Ga5AlP4As2 in P3m1, neutral As-on-Ga antisite (site 1 of 5), 36-atom cell by PBE (remark: doubtful) -> total spin magnetic moment of the cell 0.159 Bohr magnetons, highest spin magnetic moment among all atomic sites 0.007 Bohr magnetons
GeSi3 in Pmn21, (100) surface, 5.8 Å film, hydrogen-capped by HSE06@PBE -> ionisation energy 5.14 eV
(110) cubic ZnTe surface, 19.7 Å thick film by r²SCAN -> computed band gap 1.92 eV; vs experimental value: bulk ZnTe (F-43m): band gap 2.26 eV (bulk)
VCoSi in F-43m, (110) surface, 7.7 Å film by LDA (remark: doubtful: it includes the strain energy of another functional's geometry) -> specific surface energy 3.05 J/m2
alpha-Sn, Ga at a substitutional site (Ga_Sn), 1 in every 32 substituted by PBEsol (remark: doubtful) -> D(E) averaged from about 0.4 eV below to about 0.4 eV above EF 0.145 states/eV per atom
(10-11) ilmenite-type LiNbO3 surface, 4.3 Å thick film by PBE -> ionisation energy 7.10 eV
NaLiTaNbO6 in R3 by SevenNet-l3i5 (machine-learned potential) -> formation energy per atom -2.55 eV per atom
WO3 in Pm-3m, neutral O vacancy, 32-atom cell by PBEsol -> avg. 1NN radial relaxation around the defect (+ outward, − inward) 0.101 Å, largest displacement of a host atom 0.101 Å